Simulation summary

Crystal	Symmetry	Case	Method	Remark	Result	experiment
4H-SiC	P63mc	-	GW (G₀W₀@PBE)	-	calculated bandgap energy 3.06 eV	band gap = 3.2 eV (4H, 298 K)
trigonal Al₂PBi	P3m1, #156	+2.4% biaxial strain in the (11-20) plane, other dimensions held	SevenNet-0 (machine-learned potential)	-	E_strain 10.53 meV/atom; mean biaxial stress (tension positive) 2.560 GPa	-
WMo3S3Te5	Pm	-0.8% biaxial strain in the (001) plane	rev-vdW-DF2	-	d_max from Mo to its first coordination shell 2.743 Å; strain component in the direction normal to (001) 0.408 %	-
inverse spinel Mg2SnO4	Imma	-	PET-MAD-S 1.6 (machine-learned potential)	-	mean atomic volume 11.5 Å^3/atom	-
hexagonal WPCl	P-6m2, #187	at 0.5 GPa	r²SCAN+rVV10	-	electronic density of states near the Fermi level (within about 0.2 eV) 0.587 states/eV per atom	-
orthorhombic Sn₂CGe	Pmm2, #25	at 3 GPa	DFT (PBEsol)	-	electronic density of states near the Fermi level (within about 0.2 eV) 0.283 states/eV per atom; mean Fermi speed 7.903 10⁵ m/s	-
scheelite HfGeO₄	-	-	DFT (PBEsol)	-	lattice parameter a 4.843 Å; unit-cell edge length c 10.44 Å; ρ_calc 8.551 g/cm3; average nearest-neighbor distance 1.836 Å; shortest Ge–neighbor distance in the first coordination shell 1.780 Å; d_max from Ge to its first coordination shell 1.780 Å	a = 4.85, c = 10.5 Å (scheelite)
ordered Sb₂S₁.₅Se₀.₅Te	-	freestanding sheet, +2.4% uniaxial strain in its plane, at right angles to a shortest lattice vector, other dimensions held	DFT (PBEsol)	doubtful	E_vac − E_CBM 4.73 eV	-
orthorhombic ordered Hf₀.₅Ti₀.₅O₂	Pmn2₁, #31	-	DFT-LDA	-	effective mass of electrons 0.92 m_e	-
TiTaSiGe	Pmm2	-1% uniaxial strain along [010]	PET-OMat-S (machine-learned potential)	-	mean atomic volume 16.1 Å^3/atom	-
hexagonal CaHfAu₁₀	P6/mmm, #191	-	PET-OMat-S (machine-learned potential)	without LO-TO splitting	top zone-centre optical mode 220 1/cm	-
trigonal ZrNbN₂	P-3m1, #164	-	PET-OMat-S (machine-learned potential)	-	mean atomic volume 11.9 Å^3/atom	-